* alpha-Al2O3, Y_{Al}-N_{O} complex, in its lowest form at each charge: HSE06 (remark: the supercell may bias an open shell's anisotropy; not checked against measurements) change in formation energy at a hydrostatic volume change of -1.5% (charge 0) 376 meV, change in formation energy at a hydrostatic volume change of +1.5% (charge 0) -368 meV, change in formation energy at -2% biaxial strain in the (001) plane (charge 0) 973 meV, change in formation energy at +2% biaxial strain in the (001) plane (charge 0) -933 meV, change in formation energy at -1% strain under uniaxial stress along [100] in the most favourable orientation (charge 0) 160 meV, change in formation energy at +1% strain under uniaxial stress along [100] in the most favourable orientation (charge 0) -175 meV
* CdTe, V_{Te}-V_{Te} complex, in its lowest form at each charge: HSE06 (remark: not checked against measurements) change in formation energy at a hydrostatic volume change of -1.5% (charge +2, Fermi level at the valence band top) 88 meV, change in formation energy at a hydrostatic volume change of +1.5% (charge +2, Fermi level at the valence band top) -112 meV, change in formation energy at -2% biaxial strain in the (001) plane in the most favourable orientation (charge +2, Fermi level at the valence band top) 155 meV, change in formation energy at +2% biaxial strain in the (001) plane in the most favourable orientation (charge +2, Fermi level at the valence band top) 51 meV, change in formation energy at -1% strain under uniaxial stress along [110] in the most favourable orientation (charge +2, Fermi level at the valence band top) 90 meV, change in formation energy at +1% strain under uniaxial stress along [110] in the most favourable orientation (charge +2, Fermi level at the valence band top) 2 meV